orthorhombic ordered Si0.5Ge0.25Sn0.25 in Imm2, no. 44 / DFT (PBEsol) / density of states within about 0.4 eV of the Fermi energy 0.096 states/eV per atom
trigonal Ba2Ga3Mg6 in P31m, no. 157, substitutional Si impurity at the Ga site, substituted fraction x = 1/9 / r2SCAN meta-GGA / density of states within about 0.4 eV of the Fermi energy 0.589 states/eV per atom
orthorhombic AgAs3La2Rh4 in C222, no. 21 / r2SCAN meta-GGA / density of states within about 0.4 eV of the Fermi energy 0.515 states/eV per atom
Ta5Al3 in Fmmm, Sc substituting for Ta (14-fold site), 1 in 20 / DFT (PBEsol) / density of states within about 0.4 eV of the Fermi energy 0.528 states/eV per atom
tetragonal AlInMg in I4mm, no. 107, neutral Al monovacancy, supercell of 27 atoms / N12-SX / density of states within about 0.4 eV of the Fermi energy 0.339 states/eV per atom
ScFe6Ge4 in R-3m, Si substituting for Ge (10-fold site), 1 in 16 / r2SCAN meta-GGA (remark: not the ground state) / density of states within about 0.4 eV of the Fermi energy 0.488 states/eV per atom / spin polarization P close to the Fermi level -20.90 % / cell spin magnetic moment 62.62 μ_B / largest atomic spin magnetic moment 2.772 μ_B
tetragonal Al4Co2Ni3Ti in P4mm, no. 99, substitutional Zn impurity at the Al site (site 2 of 4), 25% Zn doping / AM05 / density of states within about 0.4 eV of the Fermi energy 0.651 states/eV per atom
orthorhombic Al4CuRuW2 in Pmm2, no. 25, neutral Cu antisite on the W site (12-fold site), supercell of 32 atoms / r2SCAN+SOC / density of states within about 0.4 eV of the Fermi energy 0.472 states/eV per atom
tetragonal Bi5Ca2In in I4/mmm, no. 139, neutral In interstitial, supercell of 32 atoms / GAM / density of states within about 0.4 eV of the Fermi energy 0.491 states/eV per atom
tetragonal Ba2Hg in I4/mmm, no. 139, substitutional Au impurity at the Hg site, substituted fraction x = 1/9 / r2SCAN+D3(BJ)-ATM+SOC / density of states within about 0.4 eV of the Fermi energy 0.902 states/eV per atom
ReS4Zr, substitutional Ta impurity at the Re site in a sheet, substituted fraction x = 1/6 / r2SCAN meta-GGA / density of states within about 0.4 eV of the Fermi energy 0.344 states/eV per atom
tetragonal Ge2RuZr2 in P4/mbm, no. 127, neutral Zr monovacancy, supercell of 30 atoms / v2-sregTM / density of states within about 0.4 eV of the Fermi energy 0.519 states/eV per atom
C54 Si2Ti in Fddd, no. 70 / WC / density of states within about 0.4 eV of the Fermi energy 0.367 states/eV per atom
hexagonal GeMn2 in P63/mmc, no. 194, substitutional As impurity at the Ge site, 8.33% As doping / TM / density of states within about 0.4 eV of the Fermi energy 0.800 states/eV per atom / spin polarization P close to the Fermi level -12.70 % / cell spin magnetic moment 48.65 μ_B / largest atomic spin magnetic moment 2.498 μ_B
triclinic Ag3CuSe6Si2 in P1, no. 1 / DFT (PBEsol) / density of states within about 0.4 eV of the Fermi energy 0.157 states/eV per atom / mixing energy relative to Cu2SiSe3 and Ag2SiSe3 in the Cm structure 4.981 meV per atom
Ir2RhGa6 in P-3m1, neutral Ir vacancy, 36-atom cell / DFT-LDA / density of states within about 0.4 eV of the Fermi energy 0.431 states/eV per atom
tetragonal Ge2Hf2Ti in P4/mbm, no. 127 / vdW-DF3-opt1 / density of states within about 0.4 eV of the Fermi energy 0.788 states/eV per atom
triclinic Al4CoNi4Ti in P1, no. 1 / DFT-LDA / density of states within about 0.4 eV of the Fermi energy 0.569 states/eV per atom
monoclinic ordered W0.75Mo0.25Ge0.5Si1.5 in C2/m, no. 12, substitutional Ga impurity at the Si site (next to 3 Mo, 5 Si and 2 W), substituted fraction x = 1/18 / HSE06 hybrid DFT / density of states within about 0.4 eV of the Fermi energy 0.138 states/eV per atom
rhombohedral Nb4W3 in R-3m, no. 166 / optB88-vdW / density of states within about 0.4 eV of the Fermi energy 0.839 states/eV per atom
monoclinic Co2Ni4Pt3 in C2/m, no. 12, neutral Co antisite on the Pt site (next to 4 Co, 6 Ni and 2 Pt), supercell of 36 atoms / GAM / density of states within about 0.4 eV of the Fermi energy 1.147 states/eV per atom / spin polarization P close to the Fermi level -73.77 % / cell spin magnetic moment 33.62 μ_B / largest atomic spin magnetic moment 2.029 μ_B
monoclinic HfSbSe4 in C2/m, no. 12, neutral Hf monovacancy, supercell of 36 atoms / r2SCAN+D3(BJ)-ATM / density of states within about 0.4 eV of the Fermi energy 0.471 states/eV per atom
Cu7Al in Fm-3m / DFT (PBEsol) / density of states within about 0.4 eV of the Fermi energy 0.292 states/eV per atom
tetragonal AgAl4Ca2Ga3 in P-4m2, no. 115, neutral Ag antisite on the Ca site, supercell of 30 atoms / DFT (PBEsol) / density of states within about 0.4 eV of the Fermi energy 0.284 states/eV per atom
orthorhombic Nb2Pd in Fmmm, no. 69 / DFT (PBEsol) / density of states within about 0.4 eV of the Fermi energy 0.747 states/eV per atom
HfZr3Ti4N4 in Pm, neutral N vacancy (next to 5 Ti and 1 Zr), 24-atom cell / r2SCAN+rVV10 / density of states within about 0.4 eV of the Fermi energy 0.561 states/eV per atom
monoclinic Ag2Al6Ga in C2/m, no. 12 / r2SCAN meta-GGA / density of states within about 0.4 eV of the Fermi energy 0.386 states/eV per atom
trigonal O9ScSr3Ti2 in P-3m1, no. 164 / r2SCAN meta-GGA / density of states within about 0.4 eV of the Fermi energy 0.414 states/eV per atom
rhombohedral FeLa2Ru3 in R-3m, no. 166, neutral La antisite on the Fe site, supercell of 24 atoms / OFR2 / density of states within about 0.4 eV of the Fermi energy 1.073 states/eV per atom / spin polarization P close to the Fermi level -12.91 % / cell spin magnetic moment 7.887 μ_B / largest atomic spin magnetic moment 2.397 μ_B
ZrCuAl2 in C2/m / AM05 / density of states within about 0.4 eV of the Fermi energy 0.329 states/eV per atom
Se8SnTaZr2, neutral Ta antisite on the Zr site (site 1 of 2) in a sheet, supercell of 36 atoms / HSE06 hybrid DFT / density of states within about 0.4 eV of the Fermi energy 0.154 states/eV per atom
CaPt3B in P-31m, neutral Ca vacancy (14-fold site), 30-atom cell / HSE06 hybrid DFT / density of states within about 0.4 eV of the Fermi energy 0.205 states/eV per atom